DFT results

LuRu (Pm-3m), (110) top surface, current along [001], single crystal with fully diffuse surfaces by r2SCAN + a Boltzmann size-effect model (remark: not checked against measurements; its bulk resistivity comes from a calculation that missed its lab check) -> thin-film resistivity at 295 K (5 nm thick) 12.3 μΩ cm, thin-film resistivity at 295 K (10 nm thick) 9.60 μΩ cm, thin-film resistivity at 295 K (20 nm thick) 8.22 μΩ cm